Computed values

| crystal | symmetry | system | theory | remark | result |
|---|---|---|---|---|---|
| WZ aluminium arsenide | - | - | GGA-PBEsol | - | lowest ω_opt(Γ) (< 0 if imaginary) 67.02 1/cm |
| TiSiO4 | Cmmm | -1.6% biaxial strain in the (010) plane | GW (G₀W₀@PBE) | - | theoretical direct band gap 2.826 eV |
| Li4SiO4 | P-1 | - | PBE0@PBE | - | theoretical band gap 7.4 eV |
| RuAl | Pm-3m | on the lattice of NiAl | GGA-PBEsol | doubtful | avg. Fermi velocity v_F 6.534 10⁵ m/s |